Simulation summary

[r2SCAN+rVV10] NdBi15SbOSe10 (space group Pm): formation enthalpy = -0.45 eV per atom